Calculated properties

With LAK, we obtain for Al5P4As (I-4m2) a calculated lowest direct band-gap energy E_dir of 2.391 eV.

Calculations on AlInO3 (R-3c) with PBE0@PBE yield a calculated lowest direct band-gap energy E_dir of 4.413 eV.

With r2SCAN+D3(BJ), we obtain for Sc3SbTe6 (R3m) a calculated lowest direct band-gap energy E_dir of 0.804 eV.

With PBEsol, we obtain for InScYN3 (I4mm) (under biaxial strain of -1% in the (100) plane) a calculated lowest direct band-gap energy E_dir of 0.525 eV.

Calculations on SnGe2Si3N8 (C2/m) with HSE06@PBE yield a calculated lowest direct band-gap energy E_dir of 2.490 eV.

With HSE06@PBE, we obtain for LaSb3O8 (Cm) (in the unit cell of LaBi3O8) a calculated lowest direct band-gap energy E_dir of 2.907 eV.

With PBE, we obtain for LiSbTe2 (R3m) a calculated lowest direct band-gap energy E_dir of 0.710 eV.

Calculations on Ga3ScO6 (Cm) (under biaxial strain of +3% in the (001) plane) with mBJ yield a calculated lowest direct band-gap energy E_dir of 4.457 eV.